- Mg1 Nb2 S6 in #12: r²SCAN elastic Debye temperature θD 229.9 K
- Ba1 Ga4 O10 Pb3 in #1: r²SCAN elastic Debye temperature θD 279.4 K
- CdCN2 in R-3m: GGA-PBEsol elastic Debye temperature θD 320.0 K
- B1 Ga3 N1 P3 in #38: r²SCAN elastic Debye temperature θD 573.8 K
- Ni2PdGe in P4/mmm: GGA-PBEsol elastic Debye temperature θD 416.2 K
- Li2 Mg1 Se4 Ti1 in #82: GGA-PBEsol elastic Debye temperature θD 194.8 K
- MgCdVO4 in Cm: MACE-MPA-0 (machine-learned potential) elastic Debye temperature θD 422.9 K
- Al3 O6 Y1 in #148: GGA-PBEsol elastic Debye temperature θD 750.0 K